Calculated properties

[PET-OMat-S (machine-learned potential)] Si7Ge6Sn (space group No. 8), neutral Si vacancy (site 7 of 7), 42-atom supercell, elemental reference states: formation enthalpy = 2.60 eV
[PBEsol] MgO (space group No. 225), (110) facet, 10.4 Å thin film: EA = 2.56 eV; vs experiment: MgO (Fm-3m): electron affinity 1 eV
[PW91] hcp Al (space group No. 194), (10-10) facet, 12.3 Å thin film: average DOS within approximately ±0.2 eV of the Fermi level = 0.433 states/eV per atom
[r2SCAN] TiTaCN (space group R3m), neutral N vacancy, 28-atom cell, from the pure elements: formation enthalpy = 2.41 eV
[PBEsol] Mn6CuAlC2 (space group No. 123): average DOS within approximately ±0.4 eV of the Fermi level = 0.870 states/eV per atom, spin polarisation near the Fermi level = -12.22 %, highest spin magnetic moment among all atomic sites = 2.241 μ_B
[PBE] ZrTaB2 (space group No. 166), neutral native Ta interstitial, 28-atom supercell, elemental reference states: formation enthalpy = 4.26 eV
[PET-OMAD-S (machine-learned potential)] MgCdSe2 (space group Cm): volume = 27.2 Å^3/atom
[HSE06@PBE] Al5P2As3 (space group Imm2), (100) surface, 4.0 Å film: IP = 6.24 eV
[PBE+D3(BJ)] zincblende Sn0.5Ge0.5: average DOS within approximately ±0.4 eV of the Fermi level = 0.053 states/eV per atom
[HSE06] wurtzite AlP (space group P63mc), (11-20) surface, 7.8 Å film: IP = 6.35 eV
[r2SCAN] TaNbVN3 (space group No. 143), neutral vanadium vacancy, simulation box of 36 atoms: average DOS within approximately ±0.4 eV of the Fermi level = 0.242 states/eV per atom
[PBE] Fe3Co2Ni (space group P4/mmm): average DOS within approximately ±0.4 eV of the Fermi level = 0.979 states/eV per atom, spin polarisation near the Fermi level = -67.38 %, highest spin magnetic moment among all atomic sites = 2.824 μ_B
[PBE] ordered Cd0.75Zn0.25S0.5Se0.5 (space group No. 6): calculated largest gap near EF = 0.769 eV, calculated energy gap between occupied and unoccupied states = 0.769 eV
[PBE] chalcopyrite AgGaSe2, (110) facet, 6.4 Å thin film: IP = 5.73 eV
[PET-OMat-S+D3(BJ) (machine-learned potential)] matlockite-type BiOI, Ti substitutional on Bi, substitution level 1/8: substitutional energy = -2.14 eV
[HSE06] ordered In0.5Ga0.25Al0.25P (space group No. 8), (010) facet, 10.0 Å thin film: EA = 4.02 eV